[r2SCAN meta-GGA] Ti6ZnGa in Pm-3: volume = 16.0 Å³/atom
[r2SCAN meta-GGA] Sn₂Pt₃Sb₄ in #61: density = 10.45 g/cm³, energy above competing phases = 48 meV/atom, cohesive energy = 4.21 eV/atom, states at Fermi level = 0.50 per eV per atom
[r2SCAN meta-GGA] AlY in #63: largest atomic moment = 0.11 μB, magnetisation = 0.07 T, size of the spin polarisation at Fermi level = 29 %, lead of parallel spins over the best other order = 12 meV per magnetic atom
[r2SCAN meta-GGA] Au₃₁TlS₁₆ in #166, (0001) facet: surface energy = 0.46 J/m2
[r2SCAN meta-GGA] HfCs₂As₂O₈ in #62: density = 4.33 g/cm³, energy above competing phases = 94 meV/atom, cohesive energy = 4.88 eV/atom
[r2SCAN+rVV10] GeSeS in P21/c, (100) surface: ionization energy = 6.27 eV
[r2SCAN meta-GGA] Fe₃MnTa₂ in #194, neutral V(Fe) center, Fe-rich: defect formation energy = 2.33 eV
[r2SCAN+U] Zn₇Fe₄SnP₈O₃₂ in #1: volume = 12.3 Å³/atom
[r2SCAN meta-GGA] WMoC2 in P-6m2: energy of formation = -0.17 eV/atom
[r2SCAN+rVV10] Sc₃SbTe₃ in #214: density = 5.32 g/cm³, energy above competing phases = 8 meV/atom, cohesive energy = 4.60 eV/atom, states at Fermi level = 0.06 per eV per atom
[r2SCAN meta-GGA] SnCdGeAsP in #1, (011) facet: surface energy = 0.50 J/m2
[r2SCAN meta-GGA] VPt8 in I4/mmm, (411) surface: work function = 5.34 eV
[HSE06 hybrid DFT] HfNF in R-3m: net moment = 0.00 μB/atom
[the study of doping limits (r2SCAN, against HSE06's band edges)] orthorhombic ScPrO₃: n-type doping limit below the conduction-band bottom = 0.58 eV, p-type doping limit above the valence-band top = 0.75 eV
[G0W0@r2SCAN] Sn₃Rb₂O₇ in #2: calculated excess of the least direct gap over the band gap by G0W0, before the exciton = 0.02 eV
[the study of a defect (r2SCAN, along one configuration coordinate)] ZrO₂ in #29, In(Zr) center: width of the defect's emission band at half its height, at 300 K = 0.64 eV, defect's Huang-Rhys factor = 20.2
[r2SCAN meta-GGA] ordered Cd₀.₇₅Zn₀.₂₅O in #31: density = 6.45 g/cm³, energy above competing phases = 62 meV/atom, cohesive energy = 3.30 eV/atom
[r2SCAN+U (on a learned potential's structures, which DFT didn't relax again where its forces were small, with any size correction from that potential's own relaxations)] V₂Mn₃O₈ in #64: migration barrier for interstitial Cu along the easiest path = 0.566 eV
[r2SCAN meta-GGA] Rb16K7CrRh8Cl48 in P1: density = 2.73 g/cm³, energy above competing phases = 39 meV/atom, cohesive energy = 3.28 eV/atom
[derived from HSE06, and from the study of doping limits (r2SCAN, against HSE06's band edges)] T2-MgAl2C2 in P-3m1: span between the two doping limits = 2.28 eV
[r2SCAN meta-GGA] Ti₂ScN in #65: energy of formation = -1.02 eV/atom
[the study of doping limits (r2SCAN, against HSE06's band edges)] LaP₅ in #11: n-type doping limit below the conduction-band bottom = -0.67 eV, p-type doping limit above the valence-band top = -0.76 eV
[HSE06 hybrid DFT] Sn₃Zn₂O₈ in #186: least vertical distance from the electrons' band to the next, near its edge, in HSE06, up to 5 eV = 2.02 eV
[the study of a defect (r2SCAN+rVV10, against HSE06's band edges)] Ag2ZnGeTe4 in I-4, Ga on Ge's site: defect's formation energy in mid-gap, under the growth that favours it = 0.14 eV
[r2SCAN+rVV10] chalcopyrite InAgTe₂, elements: metals: energy of the cheapest swap of two unlike atoms = 0.84 eV
[r2SCAN+rVV10] RuSi₂ in #64, (110) facet: work function = 5.01 eV
[r2SCAN meta-GGA] In₃Ru in #136: energy of formation = -0.24 eV/atom
[r2SCAN meta-GGA] Bi₂CuNi in #164, (011̄2) facet, nonmagnetic calculation: work function = 4.31 eV
[HSE06 with spin-orbit coupling where it matters, averaged at 300 K, over all directions] Ag2HgSnTe2S2 in C2: mean hole mass in HSE06 = 0.51 mₑ
[r2SCAN+rVV10] Pt₂Te₃ in #166: net moment = 0.00 μB/atom
[r2SCAN meta-GGA] Mn5Ga3 in P4/mmm, (112) surface: work function = 4.49 eV
[r2SCAN meta-GGA] NiCa₁₆Si₇O₃₂ in #1, (100) facet: surface energy = 1.03 J/m2